DFT results

Crystal & Symmetry & Case & Functional & Remark & Result & expt. \\
\hline
BaMo3Te3 & P6_3/m, No. 176 & - & HSE06 & - & bulk modulus 51 GPa & - \\
CaSb3 & C2/m, No. 12 & - & optB88-vdW & - & density of states within about 0.4 eV of the Fermi level 0.213 states/eV per atom & - \\
pyrite-type magnesium ditelluride & Pa-3, No. 205 & (110) facet, 12.4 Å thick film & LDA & doubtful: it includes the strain energy of another functional's geometry & surface energy 0.58 J/m2 & - \\
V5P3N & P63/mcm & - & BEEF-vdW & - & density of states within about 0.4 eV of the Fermi level 0.845 states/eV per atom & - \\
KSmTe2 & R-3m & - & PBEsol & - & net magnetic moment 1.25 μB/atom & - \\
Ca6O8Sn & Fm-3m, No. 225 & Fe substitutional on Sn, 1-in-4 replacement & r2SCAN & - & substitution energy 2.38 eV & - \\
Li2SiTeO6 & R3 & neutral Si vacancy, 70-atom cell & r2SCAN+D3(BJ) & - & net spin moment of the cell 4 μB; largest spin moment on one atom 0.657 μB & - \\
Al8C3N4 & R-3m, No. 166 & Br substitutional on N (site 2 of 2), 25% Br doping & r2SCAN-L & - & density of states within about 0.4 eV of the Fermi level 0.118 states/eV per atom & - \\
Ge2La2NSc2 & I4/mmm, No. 139 & (100) facet, 6.5 Å thick film & PBEsol & - & surface energy 1.47 J/m2 & - \\
Ca2GeNi2 & - & thin film exposing the (100) face, slab thickness of about 9 Å, indexed in the ordered cell, Ca atoms nearest the surface replaced with Li & PBEsol & - & mean distance to the nearest neighbour 2.466 Å; height between the outermost atoms 6.885 Å; distance from a replaced site to the nearest atom of the rest of the film 2.674 Å & - \\
F6MoNa & Fm-3m, No. 225 & (001) facet, 4.2 Å thick film & r2SCAN+rVV10 & - & ionization energy 5.91 eV & - \\
Al6CuNi4Rh & Amm2, No. 38 & - & HSE06 & - & density of states within about 0.4 eV of the Fermi level 0.280 states/eV per atom & - \\
K2NbO6Sn & Fm-3m, No. 225 & vanadium substitutional on Nb, 1-in-4 replacement & r2SCAN & - & lattice constant a 8.039 Å; mean distance from the doped site to its 6 nearest neighbours 1.876 Å; change in volume per atom -1.619 % & - \\
In4Ga3AlSe8 & P-42m & Zn substituting for In, 1 in 8 & PBEsol & - & density of states within about 0.4 eV of the Fermi level 0.082 states/eV per atom & - \\
AlB2-type titanium diboride & - & Ga substitutional on Ti, 1-in-8 replacement & LDA & doubtful: it includes the strain energy of another functional's geometry & substitution energy 5.68 eV & - \\
AlNaO6Pb2 & R3, No. 146 & neutral Pb vacancy (site 1 of 2), supercell size: 40 atoms & HSE06 & - & calculated widest gap near the Fermi level 1.145 eV; calculated gap between filled and empty levels 0.000 eV; net spin moment of the cell 4 μB; largest spin moment on one atom 0.659 μB & - \\
AsBiLi2Mg2 & P-4m2, No. 115 & Cd substitutional on Mg, 1-in-8 replacement & PBEsol & - & substitution energy 0.70 eV & - \\
Ag3In3Ni4 & P-3m1, No. 164 & neutral Ni vacancy (site 2 of 2), supercell size: 30 atoms & HSE06 & - & density of states within about 0.4 eV of the Fermi level 0.393 states/eV per atom & - \\
Mo4NbTi & Cmmm, No. 65 & - & PBEsol & without LO-TO splitting & highest zone-center phonon frequency 271 cm-1 & - \\
TiCo & Cmcm & (001) surface, 7.9 Å film & LDA & - & work function 4.37 eV & - \\
Cd4Hg2S3Te3 & Cm, No. 8 & - & HSE06 & - & mean distance from Hg to its 4 nearest neighbours 2.678 Å & - \\
Ag3Cl4Cu & I-42m, No. 121 & Pb substitutional on Cu, 1-in-4 replacement & PBEsol & doubtful & change in volume per atom -0.305 % & - \\
ordered Sc0.5Ga0.5N & Cm, No. 8 & - & r2SCAN & - & lattice constant a 11.40 Å; lattice constant b 3.382 Å; lattice constant c 6.081 Å & - \\
As2CuZr6 & P-62m, No. 189 & - & PET-OMAD-S (machine-learned potential) & - & elastic constant C44 68.16 GPa; Poisson's ratio (Hill average) 0.289; longitudinal speed of sound in a polycrystal 5.117 km/s; transverse speed of sound in a polycrystal 2.788 km/s; elastic Debye temperature 346.4 K & - \\
Ir5MoTi4 & P4/mmm, No. 123 & - & N12 & - & density of states within about 0.2 eV of the Fermi level 1.001 states/eV per atom & - \\
MgZn3O4 & Cmcm & (110) surface, 11.0 Å film & HSE06 & doubtful: it includes the strain energy of another functional's geometry & surface energy 0.83 J/m2 & - \\
AgCu & P4/nmm & (101) surface, 8.3 Å film & HSE06 & - & calculated band gap 0.00 eV & - \\
PRuSrZn & P4/nmm, No. 129 & (100) facet, 11.8 Å thick film & HSEsol+SOC & doubtful: it includes the strain energy of another functional's geometry & surface energy 0.92 J/m2 & - \\
matlockite-type CaClF & - & neutral F vacancy, supercell size: 48 atoms & r2SCAN & - & net spin moment of the cell 1 μB; largest spin moment on one atom 0.043 μB & - \\
Pt3S2Se6V & Pm, No. 6 & - & HSE06+D3(BJ) & - & calculated band gap 0.00 eV & - \\
K2NbO6Ta & Cm, No. 8 & - & HSE06 & - & calculated widest gap near the Fermi level 3.545 eV; calculated gap between filled and empty levels 3.545 eV & KTa0.5Nb0.5O3 (alloy): band gap 3.6 eV \\
AuCa4Pt & P4/mmm, No. 123 & (101) facet, 4.0 Å thick film & PET-OMat-S (machine-learned potential) & - & surface energy 0.44 J/m2 & - \\